{"compound": "Ba2Ag5Zn5", "space_group": "Amm2", "method": "r2SCAN+rVV10", "net magnetic moment μ [μ_B/atom]": 0.00}
{"compound": "Mg16Co15PtGe16", "space_group": "I-42m", "method": "r²SCAN", "net magnetic moment μ [μ_B/atom]": 0.00}
{"compound": "L12 Ni3Ge", "space_group": "Pm-3m", "method": "r²SCAN", "net magnetic moment μ [μ_B/atom]": 0.00}
{"compound": "Ba8Sr7Bi8PtIn8O48", "space_group": "P1", "method": "B3LYP", "net magnetic moment μ [μ_B/atom]": 0.00}